DFT results

| formula | space group | theory | K0 [GPa] |
|---|---|---|---|
| cubic YInF₆ | Fm3̄m, No. 225 | GGA-PBEsol | 84 |
| Zr3RhPd2Al3 | P-62m | GGA-PBEsol | 151 |
| monoclinic YNbO₄ | P2/c, No. 13 | PET-OMAD-S (machine-learned potential) | 155 |
| cubic TiRuCoGa | F4̄3m, No. 216 | GGA-PBEsol | 223 |